Calculated properties

NP-LaPdSn(001), 4.0 Å thick film | r2SCAN | surface energy σ 1.09 J/m2
Au8Ag(110) [I4/mmm], 12.2 Å thick film | r2SCAN | nearest-neighbor distance averaged over all atoms 2.888 Å | distance between the top and bottom atomic planes of the slab 10.24 Å | shortest interatomic contact 2.869 Å
Rb2LiTiCl6 [P-3m1] | HSE06 (remark: doubtful: the cells may differ in a second way, such as a distortion that only some of them made, so their differences needn't come from the stated change) | calculated electronic band gap 2.56 eV
cubic perovskite CsCaH3 | HSEsol | Poisson's ratio (Voigt–Reuss–Hill average) 0.175 | vL (polycrystal) 4.197 km s⁻¹ | shear sound speed (polycrystalline) 2.635 km s⁻¹ | elastic Debye temperature θD 324.5 K
CaZrO3(010) [Cmcm], 5.2 Å thick film | PBEsol | E_vac − E_CBM 1.38 eV
BaY3Ru [Pmma], (001) surface, 6.6 Å film | BLYP | D(E) averaged from about 0.2 eV below to about 0.2 eV above EF 1.312 states/eV per atom
Ga3Al3N5P [Pm], V_N^0 (site 4 of 5), 24-atom supercell, referenced to the pure elements | optB86b-vdW (remark: doubtful: it includes the strain energy of another functional's geometry) | E_f 3.23 eV
AlIn2Se3 [P1] | r2SCAN+D3(BJ) | mean atomic volume 27.9 A^3/atom
BaZrP2 [R-3m], (11-20) surface, 5.9 Å film | vdW-DF-cx | calculated electronic band gap 0.00 eV
TaPd6Cu5(010) [Cmmm], 11.8 Å thick film | PET-OMAD-S (machine-learned potential) | surface energy σ 1.67 J/m2
Cd2Hg2SSe3 [Pm], V_Hg^0 (next to 4 Se), periodic cell with 32 atoms | LDA | calculated energy gap between occupied and unoccupied states 0.000 eV
TaGaOCl4 [C2], sheet, layer number N = 1 | HISS+SOC | E_vac − E_CBM 4.71 eV
InRhF6 [R-3], Ru_Rh, 1 out of 4 | r2SCAN | unit-cell edge length a 5.054 Å | unit-cell edge length c 14.22 Å | average distance from the impurity site to the 6 nearest atoms 1.996 Å | change in average atomic volume 0.625 %
D019 WIr3 [P63/mmc] | PBEsol | C33 742.3 GPa | C44 190.3 GPa | Poisson's ratio (Voigt–Reuss–Hill average) 0.263 | vL (polycrystal) 5.539 km s⁻¹ | shear sound speed (polycrystalline) 3.141 km s⁻¹ | elastic Debye temperature θD 428.4 K
BaMgAuGa2 [Imm2], (100) surface, 4.5 Å film | r2SCAN | surface energy σ 0.75 J/m2
Ir5Rh4(100) [I4/mmm], 16.1 Å thick film | r2SCAN+SOC | electron work function 4.70 eV
Fe2PtNi(100) [I-4m2], 3.7 Å thick film | HSE06 (remark: doubtful) | electron work function 4.10 eV
Mo5Cr4 [I4/mmm], V_Mo^0 (8-fold site), periodic cell with 27 atoms | LDA | D(E) averaged from about 0.4 eV below to about 0.4 eV above EF 0.865 states/eV per atom
La3Ag2Al4, (001) film, ~8 Å thick, indexed on the ordered crystal's axes | GAM | electron work function 3.23 eV
La3W2N6 [I4/mmm] | r2SCAN | mean atomic volume 14.6 A^3/atom
NpB12(001) [Fm-3m], 11.1 Å thick film | HSE06 (remark: doubtful: it includes the strain energy of another functional's geometry) | surface energy σ 4.06 J/m2
Sc2Co3Al(10-10) [P63/mmc], 13.0 Å thick film | PBEsol | largest local spin magnetic moment μ_spin 0.840 Bohr magnetons
CaB2S4 [Cc], neutral B vacancy (3-fold site), 42-atom cell, from the pure elements | PBEsol | E_f 2.24 eV
BaPdAg2 [R-3m], (11-20) surface, 9.3 Å film | TM | calculated electronic band gap 0.00 eV
AuInSn [F-43m], He_i^0, 24-atom supercell, referenced to the pure elements | HSE06 (remark: doubtful: it includes the strain energy of another functional's geometry) | E_f 0.54 eV
HCoOCl [P63mc] | r2SCAN | formation energy from the elements -1.07 eV/atom
Ba3Mg2As4(010) [C2/m], 4.5 Å thick film | r2SCAN | E_vac − E_CBM 1.89 eV
Hf2ZrTiSe8 [P3m1], neutral F interstitial, 36-atom cell, from the pure elements | mBEEF (remark: doubtful: it includes the strain energy of another functional's geometry) | E_f -1.48 eV
PtSnTe(100) [Pca21], 9.7 Å thick film | PET-OMAD-S (machine-learned potential) | surface energy σ 0.83 J/m2
ScGeSe3 [Cmc21], sheet, layer count 2 | HSEsol | calculated electronic band gap 0.00 eV
rock-salt CaO, In_Ca, 1 out of 27 | vdW-DF-cx | total spin magnetic moment of the cell 0.996 Bohr magnetons | largest local spin magnetic moment μ_spin 0.329 Bohr magnetons
Hf4Ti3C2N5 [R3m], P_N (site 2 of 5), with 6.67% phosphorus | PBEsol | D(E) averaged from about 0.4 eV below to about 0.4 eV above EF 0.310 states/eV per atom